First-principles data

With r²SCAN, we obtain for Cs2IF7 (space group C2/c) an energy of formation of -2.25 eV per atom.
Calculations on Mg2Au2Bi (space group P4/mbm) with r²SCAN yield an energy of formation of -0.40 eV per atom.
Calculations on Li2CeHgSe4 (space group P2/m) with r²SCAN yield an energy of formation of -1.24 eV per atom.
With r²SCAN+rVV10, we obtain for Li2PaSn3Se6 (space group C2/m) an energy of formation of -0.95 eV per atom.
With r²SCAN, we obtain for YPd2Ga (space group Pnma) an energy of formation of -0.92 eV per atom.
Calculations on YNi2RuB (space group P4/mmm) with r²SCAN yield an energy of formation of -0.45 eV per atom.
Calculations on Sr2GeP2 (space group P21/c) with r²SCAN+rVV10 yield an energy of formation of -1.03 eV per atom.
With r²SCAN, we obtain for Hf2VAl3 (space group R-3m) an energy of formation of -0.49 eV per atom.
With r²SCAN, we obtain for TiCu3Al (space group Cmcm) an energy of formation of -0.25 eV per atom.
Calculations on C5H6Br2N2O2 (space group Pnma) with r²SCAN+rVV10 yield an energy of formation of -0.22 eV per atom.
With r²SCAN+rVV10, we obtain for RbKH2Br4 (space group I422) an energy of formation of -1.15 eV per atom.
With r²SCAN+rVV10, we obtain for C7H7NO4 (space group Pna21) an energy of formation of -0.24 eV per atom.
Calculations on MgHf2Rh3 (space group P4/mmm) with r²SCAN yield an energy of formation of -0.90 eV per atom.
With r²SCAN, we obtain for Ag13In5 (space group Pm) an energy of formation of -0.02 eV per atom.
With r²SCAN, we obtain for PrTiGe (space group P4/nmm) an energy of formation of -0.73 eV per atom.
Calculations on Tl4Pu3ZrS8 (space group R-3m) with r²SCAN+rVV10 yield an energy of formation of -1.46 eV per atom.
With r²SCAN+rVV10, we obtain for AgSeCl5 (space group C2/c) an energy of formation of -0.50 eV per atom.
Calculations on MgSc2HfO6 (space group R3) with r²SCAN yield an energy of formation of -3.62 eV per atom.
Calculations on BiAs (space group Fm-3m) with r²SCAN+rVV10 yield an energy of formation of 0.01 eV per atom.
With r²SCAN, we obtain for CrFeRh2 (space group Pmmm) an energy of formation of -0.16 eV per atom.
Calculations on Sc2CoNiIn4 (space group Amm2) with r²SCAN yield an energy of formation of -0.34 eV per atom.
Calculations on RbP2IO8 (space group C2/m) with r²SCAN yield an energy of formation of -1.68 eV per atom.
With r²SCAN+rVV10, we obtain for Tl5Br2Cl3 (space group C2/m) an energy of formation of -1.06 eV per atom.
With r²SCAN, we obtain for MgMnRhCu (space group I-4m2) an energy of formation of -0.30 eV per atom.